Relaxed structures from a DFT study of Ni(CH3N(CH3)CH2C(CH3)O)(dmap) adsorbed on Al-terminated NiAl(100)

They can include metastable forms and reference structures, such as a clean host or a free molecule. Learned potentials proposed many of the starting structures, and made any amorphous part.

A slab (Al72C10H23N2Ni55O2), relaxed in rev-vdW-DF2 with the first 72 atoms held:
164
Lattice="12.2214 0 0 0 12.2214 0 0 0 27.5" pbc="T T F"
Al 2.037 0 6
Al 6.111 0 6
Al 10.184 0 6
Al 0 2.037 6
Al 4.074 2.037 6
Al 8.148 2.037 6
Al 2.037 4.074 6
Al 6.111 4.074 6
Al 10.184 4.074 6
Al 0 6.111 6
Al 4.074 6.111 6
Al 8.148 6.111 6
Al 2.037 8.148 6
Al 6.111 8.148 6
Al 10.184 8.148 6
Al 0 10.184 6
Al 4.074 10.184 6
Al 8.148 10.184 6
Ni 0 0 7.44
Ni 4.074 0 7.44
Ni 8.148 0 7.44
Ni 2.037 2.037 7.44
Ni 6.111 2.037 7.44
Ni 10.184 2.037 7.44
Ni 0 4.074 7.44
Ni 4.074 4.074 7.44
Ni 8.148 4.074 7.44
Ni 2.037 6.111 7.44
Ni 6.111 6.111 7.44
Ni 10.184 6.111 7.44
Ni 0 8.148 7.44
Ni 4.074 8.148 7.44
Ni 8.148 8.148 7.44
Ni 2.037 10.184 7.44
Ni 6.111 10.184 7.44
Ni 10.184 10.184 7.44
Al 2.037 0 8.881
Al 6.111 0 8.881
Al 10.184 0 8.881
Al 0 2.037 8.881
Al 4.074 2.037 8.881
Al 8.148 2.037 8.881
Al 2.037 4.074 8.881
Al 6.111 4.074 8.881
Al 10.184 4.074 8.881
Al 0 6.111 8.881
Al 4.074 6.111 8.881
Al 8.148 6.111 8.881
Al 2.037 8.148 8.881
Al 6.111 8.148 8.881
Al 10.184 8.148 8.881
Al 0 10.184 8.881
Al 4.074 10.184 8.881
Al 8.148 10.184 8.881
Ni 0 0 10.321
Ni 4.074 0 10.321
Ni 8.148 0 10.321
Ni 2.037 2.037 10.321
Ni 6.111 2.037 10.321
Ni 10.184 2.037 10.321
Ni 0 4.074 10.321
Ni 4.074 4.074 10.321
Ni 8.148 4.074 10.321
Ni 2.037 6.111 10.321
Ni 6.111 6.111 10.321
Ni 10.184 6.111 10.321
Ni 0 8.148 10.321
Ni 4.074 8.148 10.321
Ni 8.148 8.148 10.321
Ni 2.037 10.184 10.321
Ni 6.111 10.184 10.321
Ni 10.184 10.184 10.321
Al 4.049 2.049 11.745
Al 8.172 2.036 11.74
Al 12.216 10.19 11.728
Al 10.171 0.015 11.771
Al 12.191 2.043 11.758
Al 2.05 4.088 11.791
Al 6.1 4.109 11.783
Al 10.184 4.074 11.779
Al 0.018 6.104 11.76
Al 4.098 6.139 11.812
Al 8.133 6.126 11.808
Al 2.078 8.14 11.778
Al 6.117 8.147 11.85
Al 10.157 8.146 11.759
Al 4.094 10.158 11.816
Al 8.124 10.168 11.804
Al 2.05 12.211 11.756
Al 6.105 12.161 11.782
Ni 1.966 1.997 13.13
Ni 6.101 2.001 13.051
Ni 1.974 10.201 13.145
Ni 10.229 10.189 13.149
Ni 8.111 0.047 13.248
Ni 8.102 4.043 13.187
Ni 12.218 4.075 13.248
Ni 10.238 6.135 13.202
Ni 0.003 8.161 13.153
Ni 12.211 12.215 13.218
Ni 4.114 0.012 13.307
Ni 10.23 2.043 13.33
Ni 4.123 4.149 13.297
Ni 2.046 6.124 13.263
Ni 4.159 8.106 13.448
Ni 8.133 8.114 13.387
Ni 6.114 6.104 13.453
Ni 6.095 10.177 13.46
Al 3.987 2.051 14.489
Al 8.182 2.065 14.557
Al 2.013 4.008 14.641
Al 10.184 4.123 14.622
Al 0.033 6.138 14.627
Al 1.987 8.201 14.596
Al 10.24 8.165 14.596
Al 3.953 10.208 14.623
Al 8.24 10.238 14.588
Al 12.214 10.178 14.62
Al 2.008 12.208 14.63
Al 10.184 12.179 14.611
Al 6.145 0.09 14.738
Al 0.04 2.021 14.661
Al 6.176 3.848 14.733
Al 8.213 5.999 14.651
Al 4.017 6.087 14.739
Al 6.178 8.156 14.851
O 7.07 2.498 15.996
Ni 4.12 3.835 15.953
C 6.486 1.23 16.535
O 3.866 5.92 16.518
H 4.316 0.939 16.846
H 8.492 0.451 16.949
H 3.693 7.884 17.037
N 6.256 8.249 17.084
H 8.224 9.062 17.1
H 6.223 10.357 17.117
H 8.149 7.282 17.195
C 5.167 1.44 17.341
H 4.621 9.609 17.308
C 7.559 0.7 17.483
H 6.099 6.187 17.451
C 4.08 6.94 17.478
C 7.673 8.214 17.533
N 4.696 2.825 17.628
C 5.682 9.523 17.582
H 2.689 2.15 17.773
C 5.578 7.103 17.771
H 6.627 3.639 17.937
H 7.223 12.003 17.99
H 5.293 0.928 18.322
H 7.805 1.447 18.26
C 3.418 2.706 18.377
C 5.683 3.522 18.483
H 2.217 6.481 18.458
H 3.017 3.707 18.58
H 7.712 8.272 18.636
C 3.264 6.666 18.736
H 5.784 9.574 18.682
H 5.288 4.505 18.76
H 5.749 7.237 18.857
H 3.585 2.176 19.336
H 3.641 5.791 19.287
H 5.862 2.936 19.406
H 3.299 7.534 19.414

A slab (Al72C10H23N2Ni55O2), relaxed in rev-vdW-DF2 with the first 72 atoms held:
164
Lattice="12.2214 0 0 0 12.2214 0 0 0 27.5" pbc="T T F"
Al 2.037 0 6
Al 6.111 0 6
Al 10.184 0 6
Al 0 2.037 6
Al 4.074 2.037 6
Al 8.148 2.037 6
Al 2.037 4.074 6
Al 6.111 4.074 6
Al 10.184 4.074 6
Al 0 6.111 6
Al 4.074 6.111 6
Al 8.148 6.111 6
Al 2.037 8.148 6
Al 6.111 8.148 6
Al 10.184 8.148 6
Al 0 10.184 6
Al 4.074 10.184 6
Al 8.148 10.184 6
Ni 0 0 7.44
Ni 4.074 0 7.44
Ni 8.148 0 7.44
Ni 2.037 2.037 7.44
Ni 6.111 2.037 7.44
Ni 10.184 2.037 7.44
Ni 0 4.074 7.44
Ni 4.074 4.074 7.44
Ni 8.148 4.074 7.44
Ni 2.037 6.111 7.44
Ni 6.111 6.111 7.44
Ni 10.184 6.111 7.44
Ni 0 8.148 7.44
Ni 4.074 8.148 7.44
Ni 8.148 8.148 7.44
Ni 2.037 10.184 7.44
Ni 6.111 10.184 7.44
Ni 10.184 10.184 7.44
Al 2.037 0 8.881
Al 6.111 0 8.881
Al 10.184 0 8.881
Al 0 2.037 8.881
Al 4.074 2.037 8.881
Al 8.148 2.037 8.881
Al 2.037 4.074 8.881
Al 6.111 4.074 8.881
Al 10.184 4.074 8.881
Al 0 6.111 8.881
Al 4.074 6.111 8.881
Al 8.148 6.111 8.881
Al 2.037 8.148 8.881
Al 6.111 8.148 8.881
Al 10.184 8.148 8.881
Al 0 10.184 8.881
Al 4.074 10.184 8.881
Al 8.148 10.184 8.881
Ni 0 0 10.321
Ni 4.074 0 10.321
Ni 8.148 0 10.321
Ni 2.037 2.037 10.321
Ni 6.111 2.037 10.321
Ni 10.184 2.037 10.321
Ni 0 4.074 10.321
Ni 4.074 4.074 10.321
Ni 8.148 4.074 10.321
Ni 2.037 6.111 10.321
Ni 6.111 6.111 10.321
Ni 10.184 6.111 10.321
Ni 0 8.148 10.321
Ni 4.074 8.148 10.321
Ni 8.148 8.148 10.321
Ni 2.037 10.184 10.321
Ni 6.111 10.184 10.321
Ni 10.184 10.184 10.321
Al 2.048 4.071 11.748
Al 4.092 10.181 11.746
Al 2.035 12.215 11.733
Al 6.12 0.017 11.785
Al 10.181 0.011 11.795
Al 4.114 2.046 11.762
Al 8.154 2.041 11.812
Al 12.207 2.048 11.757
Al 6.144 4.06 11.803
Al 10.159 4.069 11.796
Al 4.056 6.103 11.755
Al 8.145 6.098 11.795
Al 12.204 6.12 11.753
Al 6.11 8.146 11.777
Al 2.017 8.152 11.777
Al 10.175 8.158 11.804
Al 8.152 10.179 11.794
Al 12.209 10.168 11.767
Ni 2.066 1.997 13.128
Ni 4.067 12.215 13.139
Ni 0.024 0.015 13.192
Ni 12.19 4.087 13.249
Ni 1.938 6.11 13.168
Ni 10.241 6.109 13.206
Ni 4.075 8.197 13.238
Ni 8.109 8.187 13.245
Ni 2.062 10.209 13.151
Ni 8.125 12.165 13.206
Ni 10.242 2.112 13.348
Ni 4.157 4.011 13.306
Ni 6.05 6.098 13.257
Ni 6.088 10.184 13.287
Ni 10.221 10.161 13.309
Ni 6.115 2.086 13.404
Ni 8.171 4.033 13.44
Ni 12.154 8.13 13.378
Al 2.06 4.028 14.49
Al 3.928 6.106 14.483
Al 8.184 6.138 14.54
Al 2.053 0.005 14.637
Al 10.207 0.008 14.62
Al 4.022 1.949 14.614
Al 8.199 1.928 14.612
Al 0.088 2.024 14.578
Al 2.055 8.182 14.62
Al 0.076 10.236 14.565
Al 4.022 10.249 14.62
Al 0.068 6.073 14.7
Al 5.994 8.13 14.666
Al 8.165 10.229 14.739
Al 6.083 12.202 14.651
Al 6.107 4.163 14.777
Al 10.213 4.161 14.797
Al 10.206 8.1 14.836
Ni 8.062 8.129 15.823
O 10.479 4.828 16.461
O 6.057 7.905 16.481
C 11.742 5.529 16.62
H 4.578 6.464 16.618
H 0.617 3.65 16.85
N 6.036 4.319 16.982
H 7.371 5.928 17
N 10.742 7.886 17.098
H 6.86 2.369 17.172
H 8.067 3.704 17.183
H 3.923 4.546 17.172
C 5.445 6.857 17.22
H 0.009 9.395 17.174
H 4.514 2.873 17.275
C 0.478 4.607 17.378
H 10.549 9.973 17.403
C 7.069 3.39 17.522
H 1.472 5.067 17.519
C 6.41 5.686 17.487
H 9.098 6.628 17.456
C 11.665 6.781 17.497
H 0.464 7.201 17.508
H 8.719 8.466 17.497
C 4.731 3.913 17.561
C 11.257 9.164 17.635
C 9.439 7.628 17.743
H 4.169 8.258 18.248
H 0.059 4.366 18.376
H 11.411 6.513 18.549
C 4.865 7.445 18.499
H 7.041 3.408 18.627
H 6.588 5.586 18.575
H 4.773 3.988 18.663
H 11.391 9.093 18.731
H 9.531 7.666 18.848
H 4.328 6.68 19.081
H 5.674 7.86 19.123

A slab (Al72C10H23N2Ni55O2), relaxed in rev-vdW-DF2 with the first 72 atoms held:
164
Lattice="12.2214 0 0 0 12.2214 0 0 0 27.5" pbc="T T F"
Al 2.037 0 6
Al 6.111 0 6
Al 10.184 0 6
Al 0 2.037 6
Al 4.074 2.037 6
Al 8.148 2.037 6
Al 2.037 4.074 6
Al 6.111 4.074 6
Al 10.184 4.074 6
Al 0 6.111 6
Al 4.074 6.111 6
Al 8.148 6.111 6
Al 2.037 8.148 6
Al 6.111 8.148 6
Al 10.184 8.148 6
Al 0 10.184 6
Al 4.074 10.184 6
Al 8.148 10.184 6
Ni 0 0 7.44
Ni 4.074 0 7.44
Ni 8.148 0 7.44
Ni 2.037 2.037 7.44
Ni 6.111 2.037 7.44
Ni 10.184 2.037 7.44
Ni 0 4.074 7.44
Ni 4.074 4.074 7.44
Ni 8.148 4.074 7.44
Ni 2.037 6.111 7.44
Ni 6.111 6.111 7.44
Ni 10.184 6.111 7.44
Ni 0 8.148 7.44
Ni 4.074 8.148 7.44
Ni 8.148 8.148 7.44
Ni 2.037 10.184 7.44
Ni 6.111 10.184 7.44
Ni 10.184 10.184 7.44
Al 2.037 0 8.881
Al 6.111 0 8.881
Al 10.184 0 8.881
Al 0 2.037 8.881
Al 4.074 2.037 8.881
Al 8.148 2.037 8.881
Al 2.037 4.074 8.881
Al 6.111 4.074 8.881
Al 10.184 4.074 8.881
Al 0 6.111 8.881
Al 4.074 6.111 8.881
Al 8.148 6.111 8.881
Al 2.037 8.148 8.881
Al 6.111 8.148 8.881
Al 10.184 8.148 8.881
Al 0 10.184 8.881
Al 4.074 10.184 8.881
Al 8.148 10.184 8.881
Ni 0 0 10.321
Ni 4.074 0 10.321
Ni 8.148 0 10.321
Ni 2.037 2.037 10.321
Ni 6.111 2.037 10.321
Ni 10.184 2.037 10.321
Ni 0 4.074 10.321
Ni 4.074 4.074 10.321
Ni 8.148 4.074 10.321
Ni 2.037 6.111 10.321
Ni 6.111 6.111 10.321
Ni 10.184 6.111 10.321
Ni 0 8.148 10.321
Ni 4.074 8.148 10.321
Ni 8.148 8.148 10.321
Ni 2.037 10.184 10.321
Ni 6.111 10.184 10.321
Ni 10.184 10.184 10.321
Al 2.022 0.006 11.801
Al 4.053 2.047 11.793
Al 8.128 2.007 11.752
Al 12.202 2.039 11.786
Al 2.055 4.088 11.773
Al 6.064 4.068 11.79
Al 10.18 4.059 11.754
Al 4.111 6.083 11.791
Al 8.122 6.104 11.756
Al 0.013 6.157 11.753
Al 6.131 8.091 11.771
Al 2.035 8.188 11.774
Al 10.202 8.184 11.778
Al 0.018 10.222 11.802
Al 4.049 10.189 11.761
Al 8.185 10.152 11.784
Al 6.11 12.219 11.767
Al 10.201 12.202 11.782
Ni 8.098 4.06 13.122
Ni 2.057 6.136 13.138
Ni 10.185 6.102 13.117
Ni 4.112 8.147 13.135
Ni 6.115 10.118 13.126
Ni 10.176 2.006 13.215
Ni 1.952 2.099 13.176
Ni 12.203 4.152 13.234
Ni 4.08 12.181 13.217
Ni 8.168 12.16 13.238
Ni 6.04 2.023 13.313
Ni 8.125 8.05 13.28
Ni 0.059 8.292 13.323
Ni 12.209 0.026 13.371
Ni 4.113 4.088 13.421
Ni 2.036 10.241 13.39
Ni 10.278 10.228 13.387
Ni 6.136 6.021 13.479
Al 8.121 2.037 14.508
Al 10.195 8.114 14.534
Al 2.05 0.126 14.648
Al 3.968 1.986 14.614
Al 1.992 4.12 14.634
Al 10.16 4.128 14.61
Al 8.233 6.026 14.642
Al 0.031 6.196 14.563
Al 4.014 6.182 14.642
Al 2.126 8.122 14.603
Al 8.123 10.112 14.605
Al 4.138 10.157 14.619
Al 6.128 12.129 14.582
Al 10.144 0.022 14.68
Al 12.158 2.138 14.72
Al 6.089 8.148 14.664
Al 6.17 3.971 14.768
Al 0.051 10.249 14.824
O 9.264 5.149 15.948
Ni 9.824 2.343 16.052
O 9.965 0.286 16.443
N 6.416 3.762 16.95
C 9.065 4.018 16.904
H 7.111 1.757 17.038
H 5.326 1.929 16.985
H 1.972 9.264 17.09
N 0.06 10.205 17.059
H 12.146 8.094 17.174
H 10.574 8.928 17.224
H 2.013 11.045 17.193
H 4.346 4.132 17.25
H 5.379 5.593 17.275
H 0.031 0.072 17.405
C 6.256 2.352 17.392
H 9.645 10.734 17.415
C 1.474 10.144 17.522
C 7.706 4.271 17.553
H 11.131 4.256 17.587
C 5.312 4.539 17.581
H 7.599 5.371 17.621
C 11.618 8.974 17.565
C 10.197 11.684 17.568
C 11.694 11.406 17.751
C 10.113 4.261 18.003
H 6.221 2.321 18.496
H 9.953 5.251 18.48
H 8.582 0.408 18.639
H 7.722 3.883 18.588
H 1.498 10.078 18.624
H 5.384 4.47 18.681
H 11.644 8.964 18.67
C 9.637 0.149 18.809
H 10.054 3.487 18.783
H 11.905 11.266 18.828
H 10.193 1.078 19.015
H 9.702 11.715 19.69
